DFT results

crystal	symmetry	system	theory	remark	result	measured
PdSi3P4	I-42m	Ge substituting for Si (site 2 of 2), 1 in 12	MS2	doubtful: it includes the strain energy of another functional's geometry	substitution energy 0.37 eV	-
BaPd6Sb4	P-6m2	As substituting for Sb (9-fold site), 1 in 12	HSE06	-	density of states within about 0.4 eV of the Fermi level 0.366 states/eV per atom	-
MoHf2Si2	P4/mbm	(100)-oriented surface, thickness t = 6.6 Å	PBEsol	-	density of states within about 0.2 eV of the Fermi level 0.907 states/eV per atom	-
LaPt2ZnSi	P4/nmm	(100) surface, 4.2 Å film	vdW-DF2	doubtful: it includes the strain energy of another functional's geometry	surface energy 0.80 J/m²	-
ordered Hf0.5Ti0.5Se1.5Te0.5	P3m1	bismuth incorporated on the tellurium sublattice (Bi_Te), 1-in-4 replacement	rVV10	-	density of states within about 0.4 eV of the Fermi level 0.469 states/eV per atom	-
MnAl6	Cmcm	Cr substituting for Mn, 1 in 4	MACE-MPA-0 (machine-learned potential)	-	substitution energy 0.73 eV	-
NiCu2Sn4	C2/m	(001) surface, 15.4 Å film	r2SCAN	-	mean distance to the nearest neighbour 2.593 Å; distance between the film's outermost nuclei 13.49 Å; shortest distance between two atoms 2.520 Å	-
δ-MoN	P63mc	lithium incorporated on the molybdenum sublattice (Li_Mo) (site 1 of 2), 1-in-16 replacement	r2SCAN	doubtful: a reported test of magnetic order or of stability may not show what is said of it	mean distance from the doped site to its 6 nearest neighbours 2.153 Å	-
AuKH3	I4/mmm	strontium incorporated on the potassium sublattice (Sr_K), 1-in-8 replacement	mBEEF	doubtful	net spin moment of the cell 0.408 μB; largest spin moment on one atom 0.020 μB	-
vacancy-ordered double perovskite Cs2HfBr6	Fm-3m	(111) surface, 18.7 Å film	HSE12s	-	electron affinity 2.54 eV	-
Al6GaP6As	R3m	neutral interstitial fluorine (F_i), 42-site supercell, all Δμ = 0 relative to the elemental phases	LDA	doubtful: it includes the strain energy of another functional's geometry	defect formation energy -2.51 eV	-
Zn2TiO4	P4322	V substituting for Ti, 1 in 4	HSE06	-	theoretical gap between filled and empty levels 3.000 eV; net spin moment of the cell 1 μB; largest spin moment on one atom 0.854 μB	-
SrGa2Al	Pnma	(010) surface, 10.4 Å film	HISS	doubtful: it includes the strain energy of another functional's geometry	surface energy 1.00 J/m²	-
Hf3Ru2Ga	P4/mmm	-	PBEsol	-	elastic constant C33 183.4 GPa; elastic constant C44 73.10 GPa; Poisson's ratio (Hill average) 0.354; longitudinal speed of sound in a polycrystal 4.306 km/s; transverse speed of sound in a polycrystal 2.044 km/s; elastic Debye temperature 266.5 K	-
Ag2LaSi2	I4/mmm	arsenic incorporated on the silicon sublattice (As_Si), 1-in-10 replacement	SOGGA	-	density of states within about 0.4 eV of the Fermi level 0.263 states/eV per atom	-
Lu2Si2O7	C2/m	manganese incorporated on the lutetium sublattice (Mn_Lu), 1-in-6 replacement	Hartree-Fock	-	net spin moment of the cell 4 μB; largest spin moment on one atom 3.723 μB	-
ordered Ga0.75Al0.25P0.375As0.625	Pm	neutral phosphorus-on-arsenic antisite (P_As) (site 2 of 5), 32-site supercell	evGW0@r2SCAN	-	theoretical widest gap near the Fermi level 1.873 eV; theoretical gap between filled and empty levels 1.873 eV	-
CoRu3Y2Si4	P-4m2	neutral yttrium self-interstitial (Y_i), 30-site supercell	r2SCAN+rVV10	-	density of states within about 0.4 eV of the Fermi level 0.416 states/eV per atom	-
Ga7P4As3	Imm2	Al substituting for Ga (next to 3 As and 1 P), 1 in 14	WC	doubtful: it includes the strain energy of another functional's geometry	substitution energy -0.31 eV	-
AlZnNO	Pca21	(100)-oriented surface, thickness t = 13.7 Å	HSE06	-	mean distance to the nearest neighbour 1.836 Å; distance between the film's outermost nuclei 12.06 Å; shortest distance between two atoms 1.746 Å	-
MoAl5	R-3c	Si substituting for Al (next to 9 Al and 3 Mo), 1 in 40	HSE06	-	density of states within about 0.4 eV of the Fermi level 0.232 states/eV per atom	-
ScNa2SbSe4	P2/m	-	r2SCAN	doubtful	hole mass (harmonic mean over directions) 0.361 m_e	-
Mo2WS3Te3	Cm	-	rVV10	-	bulk modulus 51 GPa	-
VTiMnS4	Cm	(010)-oriented surface, thickness t = 4.9 Å	PBEsol	-	density of states within about 0.2 eV of the Fermi level 0.537 states/eV per atom; spin polarisation near the Fermi level -6.05 %; largest spin moment on one atom 2.065 μB	-
kesterite-type ZnCu2SiS4	-	-	AM05	-	theoretical band gap 1.95 eV	ZnCu2SiS4 (orthorhombic, wurtzite-derived, Pmn21): band gap 3.04 eV
AgAlSnSe4	Imma	Br substituting for Se (next to 1 Ag, 2 Al and 1 Sn), 1 in 16	HSE06	-	theoretical widest gap near the Fermi level 0.433 eV; theoretical gap between filled and empty levels 0.000 eV	undoped AgAlSnSe4 (tetragonal): band gap 1.85 eV
ZnSrOTe	P63mc	-	r2SCAN+D4	-	volume 23.2 Å³ per atom	-
LaMg2	P63/mmc	neutral lanthanum-on-magnesium antisite (La_Mg) (site 2 of 2), 36-site supercell	PBEsol	-	density of states within about 0.4 eV of the Fermi level 1.088 states/eV per atom	-
Cu7Co	P21/m	(010)-oriented surface, thickness t = 3.7 Å	PBEsol	-	surface energy 2.02 J/m²	-
SnCuSbSe3	P21/m	(010)-oriented surface, thickness t = 4.0 Å	HSE12s	-	theoretical band gap 1.36 eV	-
RhZn2Ga	P63/mmc	(0001) surface, 7.9 Å film	HSE12s	doubtful: it includes the strain energy of another functional's geometry	surface energy 1.12 J/m²	-
ordered Mg0.5Hg0.5Te	Pmn21	(100)-oriented surface, thickness t = 11.5 Å	HSE06	-	theoretical smallest direct gap 2.006 eV	-